First-principles data

orthorhombic Si4TiV in Amm2 by PET-OMat-S (machine-learned potential) (remark: without LO-TO splitting) -> top zone-centre optical mode 455 1/cm